First-principles data

Formula  Symmetry  Case  Method  Result  experiment
PdO2F5  P1  at 0.5 GPa  r2SCAN+rVV10  DOS within ~0.2 eV of E_F 0.676 states/eV per atom  -
ZrCr2B4  Immm  -  MACE-MPA-0 (machine-learned potential)  mean atomic volume 9.3 A^3/atom  -
Cu2TeSe6  P-31m  -  r²SCAN  bulk modulus K 73 GPa  -
Au2InGaTe4  I-42m  -  SCAN+rVV10  ΔE_f -0.24 eV per atom  -
Fe2Co3PdNi2  Cmmm  -  LDA  mean atomic volume 10.8 A^3/atom  -
In3Se4  R-3m  at 4 GPa  optB86b-vdW  calculated bandgap 0.00 eV  In3Se4 (phase not stated): optical gap 0.55 eV (approximate, self-doped n-type)
Y2FeCoGe4  C2  +0.75% biaxial strain in the (001) plane  HSE  calculated bandgap 0.00 eV  -
Sn2GeSe6  -  two-dimensional (2D) nanosheet, -0.5% biaxial strain in its plane  GGA-PBEsol  electron affinity χ 5.42 eV  -